Simulation summary

At the DD-PBE0 on HSE06 geometries level, a complex of a calcium-on-gallium substitution and a manganese-on-gallium substitution (CaGa–MnGa) in wurtzite GaN (charge -1, spin 2, about Cs symmetry, nucleus: Ga with 4 N at 1.94 to 1.95 Å, 3.14 Å from the atom with the most spin, mean of 2 alike) shows a quadrupole coupling eQVzz/h of ⁶⁹Ga of -4.17 MHz and a net spin on the atom (in its Voronoi cell) of 0.009 electrons.

According to r2SCAN, a carbon-on-oxygen substitution (CO) in m-ZrO₂ (on the O site with 3 Zr neighbours at a mean 2.09 Å, net spin 1 μB at charge +1 and 0 μB at charge 0, in a metastable form at charge 0) (remark: one charge is never the lowest (negative U); such values missed their lab check) has a relaxation energy (charge +1, from the geometry of charge 0) of 1.01 eV, a Huang Rhys factor (charge +1, from the geometry of charge 0) of 21, an effective phonon energy (charge +1, along the +1/0 configuration coordinate) of 42 meV, a relaxation energy (charge 0, from the geometry of charge +1) of 0.95 eV, a Huang Rhys factor (charge 0, from the geometry of charge +1) of 19 and an effective phonon energy (charge 0, along the +1/0 configuration coordinate) of 41 meV.

At the rev-vdW-DF2 level, AlH₃ adsorbate on Ni₂Al₃(101̄1), Al-terminated (remark: this method missed its lab check) shows an adsorption energy (negative if bound) of -2.38 eV and a formation energy (against Al(s) and H2(g)) of -0.99 eV.

At the r2SCAN+rVV10 on rev-vdW-DF2 geometries level, an ordered monolayer of C6H6O (R-OH → RO* + H*, R = phenyl, H* on a surface anion) on bare tetragonal SrTiO3(001), TiO2-ended (4.95 molecules per nm², 3 per cell) (remark: not checked against measurements) shows a reaction energy per molecule (from the uncoated surface and the gas, negative if favourable) of -1.82 eV.

At the r2SCAN with HSE06 band edges level, a boron interstitial (Bᵢ) in ordered In₀.₂₅Al₀.₇₅As in P4̄3m (an ordered alloy, in the growth that favours it most, with chemical potentials relative to the elements of -0.11 eV for B) (remark: a lower state may be missing; not checked against measurements) shows a formation energy with Fermi level at valence band top (charge -3) of 10.44 eV and a formation energy with Fermi level in mid gap of 3.88 eV.

At the r2SCAN+rVV10 level, GaMe3 adsorbed on bare amorphous Al2O3 (coverage 0.90 per nm², intact) (remark: partly dissociated, with a bond stretched by over 18%; one small patch, and a learned potential made the glass; at best metastable, as a reacted form is lower in r2SCAN+rVV10) shows a deformation energy of the surface of 0.90 eV, a deformation energy of the adsorbate of 1.92 eV, an interaction energy of the deformed adsorbate and surface of -4.73 eV and a nonlocal dispersion term of the adsorption energy of -0.28 eV.

According to optB88-vdW on rev-vdW-DF2 geometries, an ordered monolayer of the amine C12H27N (R-NH2 → RNH2*, R = dodecyl) on bare (110)-oriented RuO₂ surface (3.4 molecules per nm², 2 per cell) (remark: not checked against measurements; r2SCAN+rVV10's magnetism here may be an artefact; noisy by about 0.05 eV) has a work function of the uncoated surface of 5.76 eV.

At the r2SCAN+rVV10 level, the band of the S-H stretch of weakly hydrogen-bonded SH bonded to Zn (one mode per cell) on zinc-blende ZnS(110) slab bearing two intact H₂S, one SH and one H for every three surface Zn atoms (1.2 nm² cell) (remark: rough for a hydrogen-bonded group) shows an anharmonic wavenumber (Morse estimate) of 2441 cm-1.

According to HSE06 on r2SCAN geometries, a Zn atom (bonded to 4 O; 3.28 Å from the defect) at an O vacancy with one H 2.6 Å away (charge -1; as H on metal; the missing O was bonded to 1 Ga and 2 Zn; the metals nearest to the vacant site are Zn at 1.4 Å, Zn at 1.5 Å, Zn at 1.8 Å, Ga at 2.5 Å and Zn at 2.9 Å) in amorphous Ga-Zn-O with Ga:Zn = 1:5 (remark: such values missed their lab check; a learned potential made the glass; it may ionize in a larger cell; metals trap two of the electrons, and in HSE06 such forms are almost never as stable as charge +1) has a quadrupole coupling C_Q of ⁶⁷Zn of 12.4 MHz.

At the harmonic transition-state theory on rev-vdW-DF2 level, the reaction HCOOH* → HCO* + OH* on Mo(110) precovered with 2.3 (EtCp) per nm² (1.75 nm² cell) (remark: this method missed its lab check on clean surfaces' barriers) shows a log10 of the forward rate constant in s⁻¹ (200 °C) of 9.8, a log10 of the forward rate constant in s⁻¹ (300 °C) of 10.4, a log10 of the forward rate constant in s⁻¹ (400 °C) of 10.9 and a log10 of the backward rate constant in s⁻¹ (300 °C, per site at unit coverages) of -1.4.

At the DD-PBE0 level, F on O's site in amorphous Ga-Zn oxide (Ga:Zn = 2:1) (mean over sites, Fermi level at the conduction band minimum, against ½F2 and ½O2) (remark: a learned potential made the glass; not checked against measurements) shows a formation energy (charge +1) of 0.47 eV and a formation energy (charge -1) of -0.04 eV.

According to r2SCAN, a complex of a nitrogen-on-oxygen substitution and a sulfur-on-oxygen substitution (NO–SO) in wurtzite ZnO (charge -1, C1 symmetry, atom: the defect's N, with 4 Zn as neighbours) has an on-site force constant (stiffest axis, with all other atoms held) of 20.3 eV/Å², an on-site force constant (middle axis, with all other atoms held) of 18.5 eV/Å² and an on-site force constant (softest axis, with all other atoms held) of 17.9 eV/Å².

According to RPBE on rescaled r2SCAN geometries, a carbon interstitial (Cᵢ) in PtAl₂ in Fm3̄m (most stable site, C taken from CH4 with release of H2) (remark: not checked against measurements; the lowest interstitial has a host atom off its site, which may take a high barrier to reach; in the undisturbed crystal it would dissolve less, bind to vacancies more strongly and perhaps move faster) has a solution energy (without zero-point energy) of 3.73 eV and a solution energy (with zero-point energy from r2SCAN) of 3.16 eV.

According to PBEsol on r2SCAN geometries, Ni on C's site in HfC in Fm-3m (remark: not checked against measurements) has a solution energy (against bulk Ni and diamond) of 3.32 eV.

At the PBEsol on r2SCAN+rVV10 geometries level, an unsupported (001) nanosheet comprising 6 cationic layers of antipolar Pbca-Hf₀.₅Zr₀.₅O₂ (indexed on a 10.0 × 5.2 × 5.1 Å cell, Hf and Zr in alternate planes, bare, doped with 1 Si for Hf per 53 Å² cell, dopants in the second cation layer) (remark: the same calculation in r2SCAN+rVV10 missed its lab check) shows a segregation energy from the film's middle (negative if favorable) of -1.248 eV per Si.

According to RPBE, diffusion of the pair of substitutional Sn and a vacancy on Ni sites along the Σ5 (310)[001] symmetric tilt grain boundary in CsCl-type NiAl (remark: not checked against measurements) has a segregation energy from the same defect in bulk NiAl (negative if bound) of -2.63 eV.